Calculated properties

Q: What does r²SCAN+rVV10 give for PNS2 in P1?
A: The E_f is -0.14 eV per atom.

Task: estimate the DFT (PBEsol) result for Ti2Ga2C in P63/mmc, hexagonal.
Answer: E_f -0.63 eV per atom

Q: What does r²SCAN+rVV10 give for Cs3PtAu2 in P63/mmc, hexagonal?
A: The E_f is -0.26 eV per atom.

Task: estimate the r2SCAN meta-GGA result for YCoC2 in Amm2.
Answer: E_f -0.38 eV per atom

Task: estimate the r2SCAN meta-GGA result for Ti3Mo2Si3C in P4/mmm, tetragonal.
Answer: E_f -0.35 eV per atom

Q: What does r2SCAN meta-GGA give for RuSb3 in Im-3?
A: The E_f is -0.15 eV per atom.

Task: estimate the r2SCAN meta-GGA result for Cs2TiO3 in Cmce.
Answer: E_f -2.62 eV per atom

Q: What does r²SCAN+rVV10 give for trigonal PtBi2 in P31m, trigonal?
A: The E_f is -0.22 eV per atom.

Q: What does r²SCAN+rVV10 give for alpha-PbO2-type CaCl2?
A: The E_f is -2.80 eV per atom.
When CaCl2 (CaCl2 type, Pnnm) is measured, the formation enthalpy is -796 kJ/mol, or -2.75 eV/atom.

Q: What does r²SCAN+D4 give for LaTeCl in P4/nmm?
A: The E_f is -2.35 eV per atom.

Task: estimate the r2SCAN meta-GGA result for TbNi2CuSi6 in P4/nmm, tetragonal.
Answer: E_f -0.41 eV per atom

Q: What does r2SCAN meta-GGA give for SrPtP in P-6m2, hexagonal?
A: The E_f is -1.25 eV per atom.